Simulation summary

MgTiIrAl in F-43m, #216, +0.8% (001) biaxial strain by WC → theoretical smallest valence-to-conduction band gap at the same k-point 1.240 eV
BaLuO6I in P312, #149 by HSE06 → theoretical smallest valence-to-conduction band gap at the same k-point 4.118 eV
YScIn2N4 in C2/m, #12 by DD-r2SCANH → theoretical smallest valence-to-conduction band gap at the same k-point 3.257 eV
ordered PbS0.4Se0.4Te0.2 in R3m, #160, +1% [0001] uniaxial strain by HSE06 → theoretical smallest valence-to-conduction band gap at the same k-point 0.883 eV, strain energy E_s 0.457 meV/atom, uniaxial stress (tension positive) 0.510 GPa